Simulation summary

- monoclinic Ca₂FGa₂GeInO₁₂Si₂ (space group P2₁/m), start: r²SCAN, carriers: holes: G0W0@r2SCAN hole mass by G0W0, in the lightest direction 1.66 mₑ, hole mass by G0W0, in the heaviest direction 9.90 mₑ, density-of-states mass of the holes by G0W0 3.41 mₑ, assured density-of-states mass of the holes by G0W0 3.41 mₑ, complexity factor of the holes by G0W0 1.0, assured complexity factor of the holes by G0W0 1.0
- hexagonal AlGeO₃ (space group P6₃/mcm), start: r²SCAN, carriers: holes: G0W0@r2SCAN hole mass by G0W0, in the lightest direction 0.32 mₑ, hole mass by G0W0, in the heaviest direction 1.64 mₑ, assured density-of-states mass of the holes by G0W0 0.90 mₑ, complexity factor of the holes by G0W0 1.5, assured complexity factor of the holes by G0W0 1.5
- ZrNbWO6(AsO4) (space group P42), start: r²SCAN, carriers: holes: G0W0@r2SCAN hole mass by G0W0, in the lightest direction 0.22 mₑ, assured density-of-states mass of the holes by G0W0 3.76 mₑ, complexity factor of the holes by G0W0 26.8, assured complexity factor of the holes by G0W0 14.7
- ThHf3Zr4O16 (space group I-4m2), start: r²SCAN, carriers: holes: G0W0@r2SCAN hole mass by G0W0, in the lightest direction 3.15 mₑ, hole mass by G0W0, in the heaviest direction 6.50 mₑ, assured density-of-states mass of the holes by G0W0 5.85 mₑ, complexity factor of the holes by G0W0 1.9, assured complexity factor of the holes by G0W0 1.9
- Mg2Sc3SbS8 (space group R-3m), start: r²SCAN, carriers: holes: G0W0@r2SCAN hole mass by G0W0, in the lightest direction 0.28 mₑ, hole mass by G0W0, in the heaviest direction 2.60 mₑ, assured density-of-states mass of the holes by G0W0 3.03 mₑ, complexity factor of the holes by G0W0 11.7, assured complexity factor of the holes by G0W0 10.1
- orthorhombic CSi (space group Cmc2₁), start: r²SCAN, carriers: holes: G0W0@r2SCAN hole mass by G0W0, in the lightest direction 0.67 mₑ, hole mass by G0W0, in the heaviest direction 11.33 mₑ, assured density-of-states mass of the holes by G0W0 1.64 mₑ, complexity factor of the holes by G0W0 1.4, assured complexity factor of the holes by G0W0 1.4
- ZrSnSi2Se6 (space group R3), start: r²SCAN, carriers: holes: G0W0@r2SCAN hole mass by G0W0, in the lightest direction 0.79 mₑ, hole mass by G0W0, in the heaviest direction 4.28 mₑ, assured density-of-states mass of the holes by G0W0 4.23 mₑ, complexity factor of the holes by G0W0 9.1, assured complexity factor of the holes by G0W0 8.5
- monoclinic ordered CaSn₀.₅Ge₀.₅Te₂ (space group Cm), start: r²SCAN, carriers: holes: G0W0@r2SCAN hole mass by G0W0, in the lightest direction 0.12 mₑ, hole mass by G0W0, in the heaviest direction 0.18 mₑ, assured density-of-states mass of the holes by G0W0 0.13 mₑ, complexity factor of the holes by G0W0 0.9, assured complexity factor of the holes by G0W0 0.9